Computed values

When NbNO (I41md) is calculated with RPA@r2SCAN, the energy of formation is -1.68 eV/atom.
When Co2Ni3Ag (P4/mmm) (-0.75% biaxial strain in the (001) plane) is calculated with SevenNet-0 (machine-learned potential) (remark: without LO-TO splitting), the top optical phonon is 269 cm-1.
When RbScTe2 (R-3m) (-1% uniaxial strain along [1-100]) is calculated with HSE06, the computed band gap is 1.58 eV.
When MoNi (P4/mmm) is calculated with PBEsol, the lowest optical phonon at the zone centre (negative if imaginary) is 183.2 cm⁻¹, the resistivity from phonons at 300 K (in the basal plane) is 14.24 μΩ cm, the resistivity from phonons at 300 K (along c) is 19.58 μΩ cm, the electron-phonon coupling constant λ is 0.745 and the electrons' mean free path at 300 K is 4.471 nm.
When Ag2SnSb (R3m) is calculated with PBEsol, the volume is 23.4 Å³/atom.
We ran HSE06 on CaIr2SiSn (I4mm) and found that its computed band gap is 0.00 eV.
When Ni2CuIn (P4/mmm) (on the lattice of Pd2CuIn) is calculated with r2SCAN, the resistivity times mean free path, ρλ (mean over directions) is 17.97 10⁻¹⁶ Ω m², the resistivity times mean free path, ρλ (in the basal plane) is 23.63 10⁻¹⁶ Ω m² and the resistivity times mean free path, ρλ (along c) is 12.15 10⁻¹⁶ Ω m².
We ran r2SCAN on K3Ag3P2 (R-3m) and found that its static permittivity is 12.2.
We ran r2SCAN on Al2PSb (R3m) (+1.2% biaxial strain in the (0001) plane) and found that its lattice constant a is 4.162 Å, its lattice constant c is 20.16 Å, its density is 3.404 g/cm³, its mean distance to the nearest neighbour is 2.462 Å, its shortest distance from Sb to its first shell of neighbours is 2.607 Å and its longest distance from Sb to its first shell of neighbours is 2.664 Å.
When Ba2Rh2Al (R-3m) is calculated with PBEsol, the energy of formation is -0.45 eV/atom.
We ran PET-OMat-S (machine-learned potential) on LaTiSiGe2 (I-4m2) and found that its energy of formation is -0.53 eV/atom.
When Mo2InGaO6 (Pm) is calculated with PBEsol+SOC, the density of states within about 0.4 eV of the Fermi level is 0.313 states/eV per atom, the largest spin moment on one atom is 1.738 μB and the largest orbital moment on one atom, in size is 0.089 μB.
When Ca4Ga2Al (R-3m) is calculated with PBEsol, the energy of formation is -0.30 eV/atom.
When MnGa (P213) is calculated with PBEsol (remark: without LO-TO splitting), the top optical phonon is 297 cm-1.
When Mg3Zr2TiN6 (C2/m) is calculated with optB88-vdW (remark: doubtful), the mean electron mass is 0.41 m_e.
When CdHgZn5S7 (R3m) is calculated with r2SCAN+D3(BJ)+SOC (remark: doubtful: it includes the strain energy of another functional's geometry), the energy of formation is -0.87 eV/atom.
We ran r2SCAN+rVV10 on Zn7S2Te5 (R3m) and found that its energy of formation is -0.61 eV/atom.
We ran r2SCAN on AgSnGaF6 (P3) (remark: doubtful: two programs disagree under PBEsol) and found that its lattice constant c is 4.552 Å and its mean distance to the nearest neighbour is 2.014 Å.
We ran PET-OMAD-S (machine-learned potential) on Ti2TaAl5 (I4/mmm) and found that its volume is 15.6 Å³/atom.
We ran SevenNet-0 (machine-learned potential) on PdNi2ZnCd2 (I4mm) and found that its energy of formation is -0.17 eV/atom.
We ran PET-MAD-S 1.6 (machine-learned potential) on PbSi3Ge4 (R3m) and found that its lowest optical phonon at the zone centre (negative if imaginary) is 37.10 cm⁻¹.
We ran PBEsol on BaOsAsO6 (P312) (remark: not the ground state; doubtful) and found that its shear modulus (Hill average) is 20.77 GPa, its Young's modulus (Hill average) is 58.34 GPa, its elastic constant C11 is 185.8 GPa, its elastic constant C12 is 138.3 GPa, its elastic constant C13 is 55.77 GPa and its elastic constant C33 is 114.7 GPa.
When Cu2CdGeTe4 (I-42m) (+1.6% uniaxial strain along [001]) is calculated with r2SCAN, the lattice constant a is 6.146 Å, the lattice constant c is 12.19 Å, the density is 5.932 g/cm³, the mean distance to the nearest neighbour is 2.617 Å, the shortest distance from Cu to its first shell of neighbours is 2.575 Å and the longest distance from Cu to its first shell of neighbours is 2.575 Å. In the lab, unstrained Cu2CdGeTe4 (tetragonal, I-42m) shows a = 6.127 Å (X-ray diffraction) and a density of 6.05 g/cm³.
We ran PBEsol on HgPb2Cl4 (C2/m) (on the lattice of HgPb2Br4) and found that its lowest optical phonon at the zone centre (negative if imaginary) is 10.20 cm⁻¹.
When Y2InAlS6 (R3) is calculated with HSE06, the computed band gap is 2.92 eV.
When Ti2PtAl3 (Cmmm) is calculated with r2SCAN, the phonon-limited resistivity at 300 K is 25.3 μΩ cm.
We ran r2SCAN on SrCaSc2P2O2 (Pm) and found that its lattice constant a is 6.032 Å, its lattice constant b is 4.414 Å, its lattice constant c is 6.802 Å, its density is 2.857 g/cm³, its mean distance to the nearest neighbour is 2.252 Å and its β of the conventional cell is 90.90 °.
When Mn2FeAl (F-43m) is calculated with HSE06, the density of states within about 0.2 eV of the Fermi level is 0.389 states/eV per atom, the spin polarisation near the Fermi level is -41.05 %, the elastic constant C11 is -25.60 GPa, the elastic constant C12 is 104.9 GPa, the elastic constant C44 is 92.38 GPa and the largest spin moment on one atom is 4.279 μB.
When MgCu2GeTe4 (I-42m) (at 8 GPa) is calculated with optPBE-vdW, the volume is 25.9 Å³/atom.
When RbCdInBr6 (P312) is calculated with PBEsol (remark: without LO-TO splitting), the top optical phonon is 185 cm-1.
When BaIn2O4 (Fd-3m) is calculated with r2SCAN (remark: without LO-TO splitting), the top optical phonon is 598 cm-1.
We ran r2SCAN on MgCo5 (P-62m) (remark: doubtful: it relaxed to a cell whose proportions differ from the given one's by over 8%) and found that its net moment is 1.51 μB/atom.